Simulation summary

Task: estimate the DFT-r2SCAN result for boron substituting for carbon (site 5 of 5) in monoclinic Ge3Si5C5Sn3 (space group Pm) (x_B = 20%).
Answer: lattice constant a 6.310 Å, lattice constant b 3.433 Å, lattice constant c 12.10 Å, mean distance from the doped site to its nearest neighbour 1.918 Å and change in volume per atom 1.319 %

Task: estimate the PET-OMat-S (machine-learned potential) result for the (001) surface plane of bcc Fe (slab thickness = 9.8 Å).
Answer: surface energy 2.7 J/m2
In the lab, Fe (Im-3m) shows a mean surface energy of 1.95 J/m² (in ultra high vacuum or helium).